Simulation summary

With DFT-PBEsol, we obtain for Sr2AlBiO6 in I4/m, No. 87 (remark: without LO-TO splitting) a maximum zone-center phonon frequency (no LO-TO splitting) of 703 cm^-1.
Calculations on KMgSbCl6 in P312, No. 149 with DFT-r2SCAN (remark: without LO-TO splitting) yield a maximum zone-center phonon frequency (no LO-TO splitting) of 290 cm^-1.